First-principles data

Task: estimate the v2-sregTM result for a nanosheet of PbZnSeTe (parallel bilayer, Se-on-Zn stacking) (remark: doubtful).
Answer: CBM depth below vacuum 4.30 eV

Task: estimate the PBEsol+D3(BJ) result for a sheet of SiS2 (two layers, turned 180°, S over a deeper S).
Answer: CBM depth below vacuum 5.07 eV